[PBEsol on HSE06 geometries] diamond cubic Si (space group Fd-3m, #227), substitutional zinc impurity paired with a substitutional germanium impurity (ZnSi–GeSi), charge 0, spin 1, about Cs symmetry, nucleus: Si with 4 Si at 2.36 to 2.37 Å, 7.73 Å from the atom with the most spin, mean of 2 alike (remark: the ground state is unsure): site spin magnetisation (Voronoi-cell integration) = 0.029 electrons